* bismuth zirconium oxide BiZr2O2 (space group I4/mmm), (105)-oriented surface: r²SCAN E_vac − EF 4.11 eV
* NaCuSO4F (space group C2/c): HSE06 calculated E_gap 4.35 eV
* scandium hafnium hydride Sc3HfH8 (space group Pm-3m): r²SCAN formation energy -0.72 eV atom⁻¹
* GeTeSe4 (space group P21/c): r²SCAN+rVV10 formation energy -0.14 eV atom⁻¹
* FeYAsO6 (space group P1): r²SCAN+U+rVV10 total magnetic moment per atom 0.00 μB per atom
* Be4SiO3N2 (space group Cmc21): HSE06 calculated E_gap 7.05 eV
* strontium cobalt molybdenum nitride SrCoMoN3 (space group C2/m): r²SCAN crystal density 5.33 g cm⁻³, E_coh per atom 4.92 eV atom⁻¹
* HgNbSe3 (space group C2): r²SCAN+rVV10 total magnetic moment per atom 0.00 μB per atom
* sodium strontium phosphide NaSrP (space group Pnma), (111)-oriented surface: r²SCAN surface energy 0.67 J/m^2
* WNF (space group P3): r²SCAN formation energy -1.41 eV atom⁻¹
* barium oxide Ba2O (space group P3m1): r²SCAN calculated E_gap 0.00 eV
* magnesium zirconium selenide MgZrSe3 (space group P21/m): r²SCAN+rVV10 formation energy -1.47 eV atom⁻¹
* beryllium phosphide Be5P3 (space group I-4m2), (101)-oriented surface: r²SCAN+rVV10 surface energy 0.35 J/m^2
* YAg2ScO4 (space group P2/c): r²SCAN formation energy -2.47 eV atom⁻¹
* P2O5 (space group Pmn21): HSE06 calculated direct band gap 7.13 eV
* lithium ruthenium vanadium oxide Li2RuVO6 (space group Pc): HSE06 calculated E_gap 1.74 eV